DFT results

Q: What does r2SCAN+rVV10 with HSE06 band edges give for the MgF₂(100)/PbZrO₃(011) interface?
A: The band offset VBM(MgF₂) − VBM(PbZrO₃) is -4.30 eV and the band offset CBM(MgF₂) − CBM(PbZrO₃) is 1.80 eV.